DFT results

HfMnAuRh (F-43m) was studied in DFT (PBEsol), where its frequency of the lowest Γ-point optical mode (negative values denote imaginary frequencies) equals 86.93 1/cm.
Within DFT (r2SCAN), Li₂CdF₆ (Fm-3m) is found to have a frequency of the lowest Γ-point optical mode (negative values denote imaginary frequencies) of -223.7 1/cm.
Within DFT (r2SCAN), ZrRh3 (Pm-3m) (on the lattice of TiRh3) is found to have a frequency of the lowest Γ-point optical mode (negative values denote imaginary frequencies) of 185.3 1/cm, an electron-phonon coupling constant λ of 0.325 and a conduction-electron mean free path at room temperature of 9.796 nm.
Within hybrid DFT (HSE06), Ca₂MgN₂ (C2/m) (+1% (001) biaxial strain, out-of-plane dimension fixed) is found to have a frequency of the lowest Γ-point optical mode (negative values denote imaginary frequencies) of 138.3 1/cm.